First-principles data

* KAuO (space group I4/mmm): r2SCAN meta-GGA mean atoms-in-molecules (AIM) basin volume for K 19.9 Å³, mean atoms-in-molecules (AIM) basin volume for Au 29.5 Å³, mean atoms-in-molecules (AIM) basin volume for O 14.0 Å³